Computed values

DFT-r2SCAN predicts that Na3MoO3F3 in R3 has a net moment of 0.00 μB per atom. r2SCAN+rVV10 gives KBi2Po2 in R-3m a net moment of 0.00 μB per atom. DFT-HSE06 gives Pb4GeS5 in P1 a net moment of 0.00 μB per atom. r2SCAN+D4 gives Ta2O3BrCl3 in C2/m a net moment of 0.00 μB per atom. DFT-PBEsol gives Au4Sn5 in R3m a net moment of 0.00 μB per atom. r2SCAN+rVV10 gives NiBi2 in Fm-3m a net moment of 0.00 μB per atom. DFT-r2SCAN gives LiAcSbH in P3m1 a net moment of 0.00 μB per atom. DFT-r2SCAN gives L12 Zr3In a net moment of 0.00 μB per atom. DFT-r2SCAN predicts that LiCuAl2 in Fm-3m has a net moment of 0.00 μB per atom. DFT-r2SCAN predicts that Nb6CuGe in Pm-3 has a net moment of 0.00 μB per atom. DFT-r2SCAN predicts that NiCu5Al6 in P-3m1 has a net moment of 0.00 μB per atom. r2SCAN+D4 predicts that Ag2ZrCl6 in P-31m has a net moment of 0.00 μB per atom.